1. tellurobismuthite (Bi2Te3), Sn_{Te} defect, on the 6c site with 3 Bi + 2 Te neighbours at a mean 3.36 Å: r2SCAN+rVV10 (remark: this charge state isn't settled) QTAIM charge of the Sn atom with the defect in the +4 charge state 0.63 e, QTAIM charge of the Sn atom with the defect in the +2 charge state 0.49 e
2. Si2CN4 (space group #41), Sn_{Si} defect: r²SCAN QTAIM charge of the Sn atom with the defect in the 0 charge state 2.25 e, QTAIM charge of the Sn atom with the defect in the -2 charge state 1.29 e